Calculated properties

Calculations on B4 zinc monoxide with GW (G0W0@LDA) yield a calculated energy gap of 2.2 eV. Experiment gives it a band gap of 3.2 eV (bulk).